Computed values

C (Fd-3m, No. 227), Na interstitial at the 90° Shockley partial dislocation, Burgers vector 1/6⟨112⟩, line along ⟨110⟩, glide plane (111), core structure: glide set, with the double-period reconstruction, one defect per 10.1 Å of line by r²SCAN -> shortest interatomic distance from Na in the bulk crystal (charge state +1) 1.73 angstrom, Löwdin charge of Na in the bulk, charge state +1 0.86 e